DFT results

a 4-atom Bi cluster on Si(111), with one H on each top Si atom, lowest form found, unreacted with the surface by GGA-PBEsol (remark: the same calculation in r2SCAN+rVV10 missed its lab check) → binding energy per atom against free atoms (positive if bound) 2.44 eV, energy to split into adsorbed clusters of 2 and 2 atoms 3.37 eV